We ran r2SCAN on r2SCAN+rVV10 geometries on an O atom (bonded to O and Si of the surface) of adsorbed atomic O on am-SiO₂ with a surface concentration of 4.1 Si-CH₃ moieties per nm² (surface coverage 0.69 nm⁻²) (remark: one small patch, and a learned potential made the glass; at best metastable, as a reacted form is lower; a bond of the surface opens) and found that its ground-state q_Bader(O) is -0.84 e.

When an O atom (bonded to 3 Ir of the surface) of reacted N2O (split into N2 (on Ir) and O (on Ir)) on Ir(111), with a quarter layer of O in fcc hollows (2×2) (coverage 0.98 per nm²) is calculated with r2SCAN on r2SCAN+rVV10 geometries (remark: other products may be lower), the ground-state q_Bader(O) is -0.73 e, the final-state partial charge on O from Bader analysis, including the charge of the core hole is -0.61 e and the gain in QTAIM electron population of the adsorbate due to the core hole (exaggerates the charge transfer) is 0.90.

When an added O atom (bonded to 4 W at 1.95 to 2.12 Å; in the electrode's outer plane that the polarization points away from) at interstitial O (in the electrode's outer plane that the polarization points away from) in a stack of orthorhombic Hf0.5Zr0.5O2 between W(001) electrodes with 6.0 more O per nm² is calculated with r2SCAN meta-GGA (remark: one small model of the interface; the stack has a lower, rebuilt form), the q_Bader(O) in the ground state is -1.25 e.

We ran r2SCAN on r2SCAN+rVV10 geometries on an O atom (bonded to C and Sn; accepting an H bond from O; one of 4 alike) of intact adsorbed Sn(OMe)4 on hydroxylated alpha-phase Al₂O₃ (0001) with 15.3 × 10¹⁴ bridging OH groups per cm² (surface coverage 0.73 nm⁻²) and found that its ground-state q_Bader(O) is -1.18 e, its final-state partial charge on O from Bader analysis, including the charge of the core hole is -0.70 e, its gain in QTAIM electron population of the adsorbate due to the core hole (exaggerates the charge transfer) is 0.13 and its initial-state O 1s CLS range over like atoms (max − min) is 0.13 eV.

When a vacancy of Ge next to interstitial H in rutile GeO2 (P42/mnm) (charge -3, atom: O with 2 Ge at 1.76 Å, 2.0 Å from the defect) is calculated with r2SCAN meta-GGA, the O Bader charge q (ground state) is -1.27 e and the change in O Bader charge relative to the perfect crystal is 0.02 e.

When an O atom (bonded to O, and to Ru of the surface) of intact adsorbed O2 on Ru(0001), with a full layer of H in fcc hollows (coverage 0.99 per nm²) is calculated with r2SCAN on r2SCAN+rVV10 geometries (remark: at best metastable, as a reacted form is lower; a bond of the surface opens), the ground-state q_Bader(O) is -0.38 e, the final-state partial charge on O from Bader analysis, including the charge of the core hole is -0.29 e and the gain in QTAIM electron population of the adsorbate due to the core hole (exaggerates the charge transfer) is 0.80.

When a surface O atom (bonded to H and Si, and to Mo of the adsorbate; donating an H bond to O; level with the adsorbate-free surface's top heavy atom) beside intact adsorbed MoO2Cl2 on (OH + H)/Si(100)-(2×1) (one pair per dimer, all OH on one side of the row) (surface coverage 0.85 nm⁻²) is calculated with r2SCAN on r2SCAN+rVV10 geometries (remark: at best metastable, as a reacted form is lower), the ground-state q_Bader(O) is -1.43 e and the final-state partial charge on O from Bader analysis, including the charge of the core hole is -0.97 e.

We ran r2SCAN on r2SCAN+rVV10 geometries on a surface O atom (bonded to 5 La; 2.0 Å below the adsorbate-free surface's top heavy atom) beside the adsorbed product of the step HfCl4 → HfCl3* + Cl* on hexagonal La₂O₃ with a bare (0001) surface (surface coverage 0.83 nm⁻²) (remark: the product may have lower forms) and found that its ground-state q_Bader(O) is -1.37 e.